When Cu on the Li site (Cu<sub>Li</sub>) in ferroelectric LiTaO<sub>3</sub> (R3c) is calculated with HSE06 (remark: this method missed its lab check on levels), the emission width at 300 K (hole capture at charge 0) is 0.71 eV.

We ran HSE06 on vanadium on the Si site in 3C-SiC (remark: a lower state may be missing; this method missed its lab check on levels) and found that its emission width at 300 K (hole capture at charge 0) is 0.43 eV.

When Sb on the Ta site (Sb<sub>Ta</sub>) in B-Ta<sub>2</sub>O<sub>5</sub> is calculated with DD-RSH-CAM, the emission width at 300 K (electron capture at charge +1) is 0.79 eV.

We ran HSE06 on Bi on Hf's site in HfSiO4 (I41/amd) (remark: a charge may not be stable; this method missed its lab check on levels) and found that its emission width at 300 K (electron capture at charge 0) is 0.74 eV.

When the Ni interstitial (Ni<sub>i</sub>) in B<sub>4</sub>C (Cm) is calculated with DD-RSH-CAM (remark: a lower state may be missing; this method missed its lab check on levels), the emission width at 300 K (hole capture at charge 0) is 0.41 eV.

When Sb on the Se site (Sb<sub>Se</sub>) in wurtzite CdSe (P6<sub>3</sub>mc) is calculated with DD-RSH-CAM (remark: this method missed its lab check on levels), the emission width at 300 K (electron capture at charge 0) is 0.35 eV.

We ran DD-RSH-CAM on interstitial Cr in zinc-blende CdS (F-43m) (remark: a lower state may be missing; this method missed its lab check on levels) and found that its emission width at 300 K (hole capture at charge +1) is 0.43 eV.

When the N interstitial (N<sub>i</sub>) in cubic Y<sub>2</sub>O<sub>3</sub> (Ia-3) is calculated with DD-RSH-CAM (remark: a lower state may be missing; a charge may not be stable; this method missed its lab check on levels), the emission width at 300 K (electron capture at charge +1) is 0.96 eV.

When interstitial Pd in alpha-Si3N4 (P31c) is calculated with DD-RSH-CAM (remark: a lower state may be missing; this method missed its lab check on levels), the emission width at 300 K (electron capture at charge +1) is 0.64 eV.

When the Mo interstitial (Mo<sub>i</sub>) in ferroelectric LiNbO<sub>3</sub> is calculated with DD-RSH-CAM (remark: a lower state may be missing; an unsure finite-size correction; a charge may not be stable; the guest may have taken a host atom's site; this method missed its lab check on levels), the emission width at 300 K (electron capture at charge +6) is 0.75 eV.

When Au on the Zn site (Au<sub>Zn</sub>) in wurtzite ZnO is calculated with HSE06, the emission width at 300 K (hole capture at charge -1) is 0.49 eV.

When N on O's site in HfZrO4 (P21) (an ordered alloy, on the 2a site with 2 Zr + 1 Hf + 1 O neighbours at a mean 2.21 Å) is calculated with DD-RSH-CAM (remark: this method missed its lab check on levels), the emission width at 300 K (electron capture at charge 0) is 0.70 eV.